## MoWSe2Te2 (P-6m2)
PBE+D3(BJ) results
hole eff. mass (directional harmonic avg.): 0.590 m_0

## ordered In1.5Ga0.5O3 (R3), [0001]–[11-20] shear strain: +1.12%
PBE results
remark: doubtful
hole eff. mass (directional harmonic avg.): 1.698 m_0